BaSrCo4O8 [P-3], -3% uniaxial strain along [0001] by DFT-PBEsol => largest spin moment on one atom 2.042 μB, energy relative to the unstrained cell 4.069 meV/atom, uniaxial stress, positive in tension -2.992 GPa
Mg₂Sc₆O [Fm3̄m], -4.5% equibiaxial strain in (110) by DFT (LDA) => density of states within about 0.2 eV of the Fermi level 1.149 states/eV per atom
AgCuHgSnTe₄ [I4̄] by DFT-PBEsol => formation energy -0.11 eV/atom
Zr₆WSb₂ [P6̄2m] by PET-OMat-S (machine-learned potential) => formation energy -0.40 eV/atom
NaSmSe₂ [R3̄m] by r²SCAN+SOC => density of states within about 0.2 eV of the Fermi level 0.641 states/eV per atom, largest spin moment on one atom 5.011 μB, largest orbital moment on one atom, in size 0.524 μB
Ba₃As₂S₈ [P3̄m1] by BLYP => calculated band gap 1.17 eV
ordered Mg₀.₄Hg₀.₄Zn₀.₂Te [R3m] by M11-L => density of states within about 0.2 eV of the Fermi level 0.277 states/eV per atom
Mo6Pt7 [R-3m] by DFT-r2SCAN => volume 15.8 Å³/atom
Li2CdTl [F-43m] by DFT-PBEsol => elastic constant C44 37.64 GPa, Poisson's ratio (Hill average) 0.290
Mn₂Ge [P6₃/mmc], alternating spin-up and spin-down (112̄0) planes by DFT-PBEsol => density 8.285 g/cm³, mean distance to the nearest neighbour 2.399 Å
In₂B₃N₄As [Imm2], +1.5% equibiaxial strain in (001) by r²SCAN+D3(BJ) => energy relative to the unstrained cell 5.200 meV/atom, mean in-plane stress, positive in tension 4.895 GPa
YCuSi [P63/mmc] by DFT-PBEsol => density of states within about 0.2 eV of the Fermi level 0.437 states/eV per atom, shear modulus (Hill average) 63.74 GPa, Young's modulus (Hill average) 158.7 GPa, elastic constant C11 225.2 GPa, elastic constant C12 59.83 GPa, elastic constant C13 73.52 GPa
Fe₂CoMn₃ [P2/m], -0.5% equibiaxial strain in (010) by DFT-r2SCAN (remark: doubtful) => magnetic moment 0.00 μB/atom
NaFeS₂ [I4̄2d] by DFT-PBEsol => largest spin moment on one atom 2.845 μB
C₃H₆N₈ [P1̄], at a pressure of 1 GPa by HSE06+D3(BJ) => calculated band gap 5.28 eV
AgAuCdO2 [C2/c] by mBJ (remark: doubtful) => hole mass (harmonic mean over directions) 0.543 m_e
ordered Hf₀.₇₅Ti₀.₂₅P [P6̄m2] by DFT-r2SCAN => calculated band gap 0.00 eV
GeBr₄ [C2/c], at a pressure of 8 GPa by rVV10 => electron effective mass 0.94 m_e
Fe₂CoPt₃ [P2/m] by DFT-HSE06 => magnetic moment 1.69 μB/atom
Hf₃PtTe₈ [P3̄m1] by PET-MAD-S 1.6 (machine-learned potential) (remark: doubtful: it includes the strain energy of another functional's geometry) => formation energy -0.86 eV/atom
LiYbSe₂ [R3̄m] by DFT-HSE06 => elastic constant C13 20.34 GPa, elastic constant C33 72.69 GPa, elastic constant C44 20.38 GPa, Poisson's ratio (Hill average) 0.239, longitudinal speed of sound in a polycrystal 3.655 km/s, transverse speed of sound in a polycrystal 2.140 km/s
ZrNi₂In₅ [I4/mmm], +0.5% equibiaxial strain in (001) by DFT-PBEsol => volume 18.4 Å³/atom
ordered InGaS₀.₅Te₂.₅ [Cm] by DFT-HSE06 => shortest distance from S to its first shell of neighbours 2.516 Å, longest distance from S to its first shell of neighbours 2.572 Å
Sn₃Ge₂Si₇ [Cm] by DFT (LDA) (remark: doubtful: it includes the strain energy of another functional's geometry) => formation energy 0.10 eV/atom
BTe3O3F15 [P63/m], -3% biaxial strain in the (0001) plane by r²SCAN+D3(BJ) => electron effective mass 1.06 m_e
Be2SSe [I-42d] by DD-RSH-CAM => calculated smallest direct gap 4.120 eV
Ti3Mo5 [Pbam] by PET-MAD-S 1.6 (machine-learned potential) (remark: without LO-TO splitting) => highest zone-center phonon 314 cm-1
Fr4ZnP2 [R-3m] by DFT-r2SCAN => volume 45.4 Å³/atom
BaNa₂GeSSe₃ [P1] by GW (G0W0@r²SCAN) => calculated band gap 3.48 eV
XeBr₂ [I4/mmm] by r²SCAN+D4 (remark: doubtful) => hole mass (harmonic mean over directions) 3.566 m_e
ordered SnSe₀.₇₅Te₀.₂₅ [Cmmm], -2.4% equibiaxial strain in (010) by mBEEF => calculated band gap 0.00 eV
CuGe₄Se₃Te₂ [I4mm], at a pressure of 3 GPa by optB88-vdW => calculated band gap 0.00 eV